Calculated properties

| crystal | space group | case | measured | method | remark | result |
|---|---|---|---|---|---|---|
| Ag4Au2Mn2Pd3 | C2/m | spin-paired calculation | - | HSE06 | doubtful: it relaxed to a cell whose proportions differ from the given one's by over 8% | volume 16.1 Å³/atom |
| AuCo2Sn4 | R-3m | 2.5 GPa | - | r²SCAN | - | lattice constant a 4.128 Å; lattice constant c 26.95 Å; density 9.893 g/cm³; mean distance to the nearest neighbour 2.600 Å |
| Mo3NbSSe7 | P3m1 | (0001) plane strained biaxially by -0.8% | - | GFN1-xTB (tight binding) | - | density of states within about 0.4 eV of the Fermi level 0.300 states/eV per atom |
| C6H2I4 | P21/c | - | - | rVV10 | doubtful | mean electron mass 1.23 m_e |
| CsY2TlS4 | P-6m2 | - | - | SG4 | - | elastic constant C13 28.72 GPa; elastic constant C33 90.11 GPa; elastic constant C44 25.86 GPa; Poisson's ratio (Hill average) 0.262; longitudinal speed of sound in a polycrystal 4.053 km/s; transverse speed of sound in a polycrystal 2.301 km/s |
| CoNi2Sn | F-43m | - | - | PBEsol | - | mean Fermi velocity 1.895 10⁵ m/s; spin polarisation near the Fermi level -53.25 % |
| HgPb3SSe3 | Cm | - | - | LDA | - | bulk modulus 31 GPa |
| CHf3N3Nb | Amm2 | - | - | PET-OMat-S (machine-learned potential) | - | bulk modulus 253 GPa |
| Br3CaIn | R3m | - | - | r²SCAN | - | shear modulus (Hill average) 8.79 GPa; Young's modulus (Hill average) 22.73 GPa; elastic constant C11 31.10 GPa; elastic constant C12 12.46 GPa; elastic constant C13 13.55 GPa |
| AgBa2Ga2O6 | C2/m | - | - | WC | - | density of states within about 0.4 eV of the Fermi level 0.188 states/eV per atom |
| Ir4Nb3Ru5 | Pmmm | - | - | LDA | - | density of states within about 0.4 eV of the Fermi level 0.838 states/eV per atom |
| Br3CsPb | P4/mbm | - | Br3CsPb (orthorhombic, Pnma): density 4.87 g/cm³ (300 K) | HSE06 | - | lattice constant a 8.272 Å; lattice constant c 6.034 Å; density 4.663 g/cm³; mean distance to the nearest neighbour 3.158 Å; shortest distance from Cs to its first shell of neighbours 3.747 Å; longest distance from Cs to its first shell of neighbours 4.136 Å |